[HSE06] triclinic zinc metagermanate (ZnGeO3) (P-1), on the lattice of ZnTiO3: calculated energy band gap = 3.9 eV